Calculated properties

- clean (110) surface of molybdenum, Mo atom (in ClMoO; bonded to O and Cl, and to 3 Mo of the surface) of reacted MoOCl4 (split into ClMoO (on Mo) and 3 × Cl (on Mo)), coverage 0.89 per nm²: r2SCAN ΔSCF on r2SCAN+rVV10 geometries (remark: its lab check passed, but had no case like this; other products may be lower; less sure for a transition metal in a compound) Mo 3d5/2 BE (vs. E_F, one-point calibration to experiment) 227.49 eV, Mo 3d5/2 BE shift from the substrate signal -0.40 eV, Mo 3d5/2 CLS in the initial-state approximation, relative to the substrate peak -0.17 eV, core-hole screening contribution to the Mo 3d5/2 BE shift relative to the substrate signal -0.23 eV
- aqueous conversion of [Ce(SO4)2(OH)(H2O)3]⁻ (distorted dodecahedral, singlet, ligand bound by 4 sulfuryl O) to [Ce(SO4)2(OH)(H2O)4]⁻ (capped square antiprismatic, singlet, ligand bound by 4 sulfuryl O), balanced by liquid water; ligand, in any protonation state: sulfate: PBE0-D3(BJ)/SMD//B3LYP-D4 with no outer waters (remark: not checked against measurements) standard Gibbs free energy change at 25 °C 19.6 kJ/mol
- wurtzite GaN [#186], substitutional P on the Ga site (PGa), charge +2, no free-carrier scattering, 1e20 defects/cm³, averaged over directions: HSE06 (partly with r2SCAN force constants) + T-matrix and Boltzmann transport (remark: the same calculation in r2SCAN missed its lab check on dopants that give free carriers; the defect's scattering is probably a little low) phononic thermal conductivity k_ph at 200 K 243 W m⁻¹ K⁻¹, phononic thermal conductivity k_ph at 400 K 109 W m⁻¹ K⁻¹, phononic thermal conductivity k_ph at 600 K 73.0 W m⁻¹ K⁻¹
- gaseous CuF⁺, doublet, cation of: copper monofluoride: ωB97X-D3(BJ) Cu–F distance 1.695 angstrom
- reaction Ru(C2H5)Cp(CO)2* → Ru(CH3CH)Cp(CO)2* + H* on Ru(0001): optB88-vdW//rev-vdW-DF2 (remark: the same calculation in rev-vdW-DF2 missed its lab check) forward activation barrier from the adsorbed reactant 0.35 eV, apparent activation energy relative to the gas-phase reactant -2.29 eV
- monoclinic β-Ga2O3 (C2/m) with 4.17% of the Ga atoms replaced by Tl (1.6×10²¹ cm⁻³), periodic array of neutral dopants, site beside 6 O, at the undoped r2SCAN lattice, site symmetry m, no spin-orbit coupling: r2SCAN meta-GGA (remark: not checked against measurements) ratio of free-carrier concentration in the host bands to dopant concentration 0.00
- In-Ga-Zn oxide (amorphous, 3:1:1 metal atomic ratio), O atom (bonded to 2 In and 2 Ga; 3.49 Å from the defect) at an O vacancy (charge 0; the missing O was bonded to 3 In; nearest metals In at 1.9 Å, In at 1.9 Å, In at 2.0 Å, Ga at 3.5 Å and In at 3.8 Å): r2SCAN meta-GGA (remark: not checked against measurements; a learned potential made the glass; with the core hole its sign may differ) O 1s BE shift (initial state only) vs. mean O BE of the defect-free film 0.35 eV, O 1s binding energy shift in the initial-state approximation, relative to the same atom without the defect -0.01 eV
- reaction Ru(acac)3* → Ru(acac)2* + acac* on Al-terminated RuAl(100) precovered with 1.2 acac per nm², 1.61 nm² cell, acac: acetylacetonate: harmonic transition-state theory on optB88-vdW//rev-vdW-DF2 (remark: the same calculation in rev-vdW-DF2 missed its lab check on clean surfaces' barriers; the path may rise further; only an estimate, as no saddle converged; may be too fast, as any rise to the separated fragments isn't counted) log₁₀ of the forward rate constant k_f (s⁻¹) at 200 °C 12.2, log₁₀ of the forward rate constant k_f (s⁻¹) at 300 °C 12.2, log₁₀ of the forward rate constant k_f (s⁻¹) at 400 °C 12.2